First-principles data

HSE06 on r²SCAN+rVV10 geometries predicts that layered hexagonal (held flat) GaN with As on 2.08% of the anion sites (stress-free, Ga48N47As cell) (remark: not checked against measurements) has an energy relative to the wurtzite phase of 491.1 meV per formula unit.